1. V2O3F (Cmcm): r2SCAN+U shifted to the HSE06 gap refractive index n (λ → ∞) 2.29, high-frequency dielectric constant 5.23, refractive index at a wavelength of 589 nm 2.47, zero-frequency electronic birefringence Δn(0) 0.110, birefringence Δn at 589 nm 0.140, E_onset (direct absorption, α = 1/μm) 2.71 eV